Simulation summary

Ni-site Cl at the [11̄0] symmetric tilt Σ3 (112) grain boundary in CsCl-type NiAl, solute replacing Ni at 2.4 Å from the GB plane, coverage of 1 atom per 0.80 nm² / r²SCAN (remark: not checked against measurements) / segregation energy E_seg (zero: solute substituting in bulk NiAl, negative: bound) 0.16 eV